Crystal, Symmetry, Theory, Remark, Heat of formation [eV per atom]
trigonal Zr3STe5, "P3m1, #156", LDA, doubtful: it includes the strain energy of another functional's geometry, -1.1
cubic Ni3Pd, "Fm-3m, #225", PBE, -, 0.1